| formula | space group | functional | magnetic moment per atom [μB/atom] |
|---|---|---|---|
| elpasolite Cs2KYF6 | - | DFT (r2SCAN) | 0.00 |
| cubic Ca3Ir | Pm-3m | DFT (PBE) | 0.00 |
| Ba3Al8 | I4/mmm | DFT (PBE) | 0.00 |
| tetragonal Y3Zr4Pd8 | I4/mmm | DFT (r2SCAN) | 0.00 |